Calculated properties

Ir2Pd in #139, +1.6% equibiaxial strain in (001) by PET-OMat-S (machine-learned potential) (remark: without LO-TO splitting) -> top zone-centre optical mode 187 1/cm